DFT results

r2SCAN ΔSCF on r2SCAN+rVV10 geometries run on bare Ta(110) slab, Cl atom (in Cl4W; bonded to W, and to 3 Ta of the surface; one of 4 alike) of the adsorbed product of the step WCl5 → WCl4* + Cl*, coverage = 0.81/nm2 (remark: its lab check passed, but had no case like this; the product may have lower forms) finished: core-level Cl 2p3/2 binding energy (from the Fermi level, calibrated to one measured line) = 200.22 eV